Simulation summary

* H-precovered 4H-SiC(0001) surface with bilayer steps, bare only where the reaction needs open sites, reaction H(g) + NH2* → NH* + H2(g) (abstraction by a radical) at a surface C atom at a step's edge, H adsorbed on a neighbouring C atom, 2.62 nm² slab cell: rev-vdW-DF2//r2SCAN+rVV10 (remark: r2SCAN+rVV10 missed its lab check on barriers) ΔE‡ (from the adsorbed state) 0.02 eV, TS energy vs. separated reactants -0.16 eV, barrier for the back reaction of the adsorbed products 0.65 eV, overall energy barrier including desorption (largest rise from any state to a later one) 0.07 eV
* outward diffusion of O at the Co/Si-terminated CoSi2(110) surface, 1.2 O atoms/nm², from its most stable site up to 2.15 Å deep to that on the surface: rev-vdW-DF2 (remark: not checked against measurements; a lower route may have been missed) overall electronic energy barrier (w/o ZPVE) 0.69 eV, ΔE_ZPE (transition state minus initial state) -0.02 eV, rate prefactor ν at 300 °C 5.2e+12 s⁻¹
* beta-Si₃N₄ (0001) surface bearing 6.0 NH₂ and 6.0 NH per nm², etch step (*N)2(*NH)SiF + HF(g) + HF(g) → (*N)(*NH)SiF2 + *NH + HF(g) (HF breaking the Si-N back bond (to *N), with a second HF as the proton's relay), 1.50 nm^2 surface supercell: r2SCAN+rVV10 (remark: a proton is already shared or passed in the adsorbed state) zero-point energy correction to the co-adsorption energy of the reactant pair before reaction 0.17 eV
* LaAlO₃ (amorphous), one N2 molecule, at one cell's bottleneck, in a ring of 5 Al and 5 O atoms, centred 1.68 Å from the nearest atom of the undisturbed glass, closest contact N to O 2.39 Å: r2SCAN+rVV10 (remark: a learned potential made the glass; bonds of the glass change) length of the diffusive jump over the energy barrier 4.3 Å, maximum net host-atom displacement Δr_max for the jump 0.8 Å
* a-InZnO (In:Zn = 2:1), O atom (bonded to 2 In and 1 Zn; 2.85 Å from the defect) at interstitial H (charge -1; as H on metal; nearest metals Zn at 1.7 Å, In at 1.9 Å, Zn at 2.8 Å, Zn at 3.0 Å and Zn at 3.4 Å): r2SCAN (remark: such values missed their lab check; a learned potential made the glass; usually not the lowest form at this charge; includes a lasting rearrangement of the glass) ¹⁷O quadrupolar coupling constant C_Q 5.01 MHz, EFG tensor asymmetry 0.39
* GeS₂ (amorphous), one H2O molecule: transition-state theory on r2SCAN on r2SCAN+rVV10 geometries (remark: not checked against measurements; a learned potential made the glass; uncertain by an order of magnitude or more; a real film may be far more permeable; in some cells a lower path may be missing, or what the saddle joins is unconfirmed, or the barrier is only a lower bound for its path, or one of the path's saddles is unconfirmed, so the barrier may be too low, or the top is approximate, as no saddle converged) log10 of the permeability coefficient in mol/(m·s·Pa) at infinite dilution and 200 °C, median over 5 simulation cells -17.0, log10 of the permeability coefficient in mol/(m·s·Pa) at infinite dilution and 400 °C, median over 5 simulation cells -16.4
* the third intermediate in the aqueous cleavage of the Si-Si bond of Si(SiH3)2F-SiH3 (a cluster model of silicon) by NH2O⁻, 3 further explicit waters, etchant at 1 mol/L, associative path; at this point: with the bond broken and a new group on the center: B3LYP-D4/C-PCM silicon–silicon separation along the bond to the leaving group 4.589 Å
* Ti₅Si₃ in #193, Ar trapped at a vacancy of Si, Ar in 8-fold Ti coordination: r2SCAN Ar vibrational energy ħω (lowest of three modes, frozen host lattice) 8 meV, Ar vibrational energy ħω (middle of three modes, frozen host lattice) 20 meV, highest of the three localised-mode energies of argon (frozen host) 22 meV